Simulation summary

Crystal  Symmetry  Functional  Remark  Calculated band gap by G0W0, before the exciton [eV]
chalcopyrite ZnGeP2  -  G0W0@r2SCAN, before the exciton  -  1.99
potassium thulium zirconium selenide KTmZrSe4  Pnma  G0W0@r2SCAN, before the exciton  4f levels left out  1.93
rubidium calcium tin oxide Rb2CaSnO4  Pbcm  G0W0@r2SCAN, before the exciton  -  5.05
ScIn5GaAl5TeS17  P1  G0W0@r2SCAN, before the exciton  -  3.56
matlockite-type DyOCl  -  G0W0@r2SCAN, before the exciton  4f levels left out  7.23
zirconium tin oxide ZrSnO3  P21/c  G0W0@r2SCAN, before the exciton  -  3.71
Ge6Si6PoS23  P1  G0W0@r2SCAN, before the exciton  -  3.00
CsDySeS  P63mc  G0W0@r2SCAN, before the exciton  4f levels left out  3.52
RbPb2I4Br  I4/mcm  G0W0@r2SCAN, before the exciton  -  3.72
LiAl2O2N  Cmc21  G0W0@r2SCAN, before the exciton  -  6.67
Dy2NCl3  Pbcn  G0W0@r2SCAN, before the exciton  4f levels left out  5.60